First-principles data

- Ni$_{2}$PtRu (P4/mmm), (1 1 0) face, slab thickness = 9.3 Å: DFT-PBEsol density of electronic states g(E) within roughly 0.2 eV on either side of the Fermi level 1.311 states/eV per atom
- CoSc (Pm-3m): DFT (LDA) total magnetic moment per atom 0.00 μ_B/atom
- Fe$_{2}$HfO$_{6}$Pb (Pmn2$_{1}$), (0 1 0) face, slab thickness = 11.1 Å: DFT (r2SCAN) (remark: not the ground state) EA 4.73 eV
- FeHf$_{6}$Sn$_{2}$ (P-62m): PET-OMat-S (machine-learned potential) average volume per atom 20.8 Å³/atom
- ClHgIn (I4/mmm), Pb$_{\mathrm{In}}$ defect, substitution level 1/10: r2SCAN+SOC density of electronic states g(E) within roughly 0.4 eV on either side of the Fermi level 0.181 states/eV per atom
- S$_{8}$Sn$_{3}$Ti (P3m1), Cl$_{\mathrm{S}}$ defect (site 7 of 8), substitution level 1/24: rVV10 substitutional energy -0.38 eV
- Se$_{8}$Ta$_{5}$ (C2/m), Te$_{\mathrm{Se}}$ defect (site 1 of 3), substitution level 1/16: TASK density of electronic states g(E) within roughly 0.4 eV on either side of the Fermi level 0.435 states/eV per atom
- As$_{3}$O$_{24}$Sb$_{5}$Zn$_{12}$ (P1): SevenNet-0+D3(BJ) (machine-learned potential) formation energy -1.39 eV per atom
- CdZn4SeS3Te (C2): DFT (r2SCAN) direction-averaged hole mass m$_{h}$ (harmonic mean) 0.504 m_0, E$_{mix}$ (ref. CdZn$_{4}$Se$_{4}$Te and CdZn$_{4}$S$_{4}$Te, both Imm2) 4.999 meV per atom
- hafnium triselenide (P2$_{1}$/m), Rh$_{\mathrm{Se}}$ defect (site 1 of 3), substitution level 1/24: SG4 (remark: doubtful: it includes the strain energy of another functional's geometry) substitutional energy 1.47 eV
- AlAs$_{7}$Ga$_{7}$Sb (R3m), neutral V$_{\mathrm{Ga}}$ defect (site 4 of 7), 48-atom supercell, referenced to the pure elements: DFT-PBEsol formation enthalpy 3.11 eV
- GaLa$_{3}$ (P6$_{3}$/mmc): WC density of electronic states g(E) within roughly 0.4 eV on either side of the Fermi level 1.123 states/eV per atom
- Sc2CoAl4Ge2 (I4/mmm), In substituting for Ge, 1 in 8: DFT-PBEsol substitutional energy 1.04 eV
- Co$_{2}$MnSe$_{6}$ (C2/m), two-dimensional crystal, layer count 1: r2SCAN+rVV10 formation energy -0.34 eV per atom
- Ta2RuCoSi2 (R-3m), (11-20) surface, 3.9 Å film: DFT (r2SCAN) work function 4.04 eV
- PdRhY$_{2}$ (Fm-3m), (1 1 0) face, slab thickness = 7.3 Å: DFT (r2SCAN) work function 3.50 eV